r2SCAN run on barium diselenide (BaSe2) (space group I4/mmm, no. 139) finished: directionally averaged hole effective mass (harmonic mean) = 0.829 m₀
PBEsol run on CsRbO (space group F-43m), -0.5% biaxial strain in the (001) plane (remark: doubtful) finished: directionally averaged hole effective mass (harmonic mean) = 2.320 m₀
RPBE run on vacancy-ordered double perovskite rubidium hexabromostannate (space group Fm-3m, no. 225) (remark: doubtful) finished: directionally averaged hole effective mass (harmonic mean) = 1.898 m₀
mBJ run on Al5P3As2 (space group I-4m2, no. 119) finished: directionally averaged hole effective mass (harmonic mean) = 0.417 m₀
r2SCAN run on Hf2SnO6 (space group P-3m1) finished: directionally averaged hole effective mass (harmonic mean) = 0.964 m₀
r2SCAN run on lithium hexafluoroarsenate (LiAsF6) (space group R-3, no. 148) (remark: doubtful) finished: directionally averaged hole effective mass (harmonic mean) = 7.753 m₀
PBEsol run on tetragonal PbTiO3 (space group P4mm), +1.5% biaxial strain in the (001) plane finished: directionally averaged hole effective mass (harmonic mean) = 0.479 m₀, elastic strain energy = 3.005 meV per atom, average in-plane stress (σxx + σyy)/2 (tensile > 0) = 2.659 GPa
PBEsol run on Na3BrI2 (space group P4/mmm, no. 123) finished: directionally averaged hole effective mass (harmonic mean) = 0.682 m₀
r2SCAN run on Ba2YInSe5 (space group Cmc2_1, no. 36), -0.5% biaxial strain parallel to (001) finished: directionally averaged hole effective mass (harmonic mean) = 0.556 m₀, elastic strain energy = 0.365 meV per atom, average in-plane stress (σxx + σyy)/2 (tensile > 0) = -0.334 GPa
PBE+D3(BJ) run on In4Se3S (space group P3m1, no. 156), +0.75% biaxial strain parallel to (0001) finished: directionally averaged hole effective mass (harmonic mean) = 0.126 m₀, elastic strain energy = 0.526 meV per atom, average in-plane stress (σxx + σyy)/2 (tensile > 0) = 0.579 GPa
PBE run on RbTlBi2O4 (space group C2), +2% uniaxial strain along [100], other dimensions held (remark: doubtful) finished: directionally averaged hole effective mass (harmonic mean) = 2.006 m₀
PBE run on MgZn3O4 (space group P3m1, no. 156), uniaxial strain ε = +2% along [0001] finished: directionally averaged hole effective mass (harmonic mean) = 0.659 m₀